The initial uptake of HfCl4 after the inhibitor CF3COOH (100 Pa; a layer with a one-molecule gap in each cell wherever it stays) on adsorbate-free W(110) against non-crystalline Si3N4 with 4.3 NH2 and 4.3 NH per square nanometre (precursor gas at 10 Pa) was studied in transition-state theory on r2SCAN+rVV10 (no better than guessing on published processes) (remark: this method missed its lab check on sticking probabilities; first steps on ideal surfaces, not a film's selectivity; one patch of a glass that a learned potential made; the slab has a lower form; this approach missed its lab check on selectivity; uptake on Si3N4 may be too high; uptake on W(110) is rough), where its log10 of the W(110)/Si3N4 uptake rate ratio at 150 °C equals 3.1 and its log10 of the W(110)/Si3N4 uptake rate ratio at 250 °C equals 3.5.